Task: estimate the r2SCAN with HSE06 band edges result for a fluorine-for-sulfur substitution (F_S) in orthorhombic AgInS2 (site at 0.09 0.13 0.38, multiplicity 4, Wyckoff letter a) (remark: further charges may be stable).
Answer: charge-state transition level (+1/−1) referenced to the VBM 1.52 eV and charge-state transition level (+1/−1) under the CBM 0.08 eV

Task: estimate the r2SCAN result for an oxygen divacancy (V_O–V_O) in alpha-Al2O3 [R-3c, No. 167] (remark: v_O–v_O(-4) may not be converged; the host may rearrange around v_O–v_O(-4)).
Answer: charge-state transition level (−2/−4) referenced to the VBM 7.33 eV

Q: What does r2SCAN with HSE06 band edges give for an aluminum-for-tin substitution (Al_Sn) in stannite Cu2S4SnZn?
A: The charge-state transition level (0/−1) referenced to the VBM is 0.07 eV and the charge-state transition level (0/−1) under the CBM is 1.08 eV.

Q: What does DD-RSH-CAM give for a fluorine monovacancy (V_F) in tetragonal BiFSe2Sr [P4/nmm, No. 129] (remark: By its imaginary polar vibration the perfect crystal would distort at 0 K, and these numbers are for the undistorted form)?
A: The charge-state transition level (+1/0) referenced to the VBM is 0.93 eV and the charge-state transition level (+1/0) under the CBM is 0.00 eV.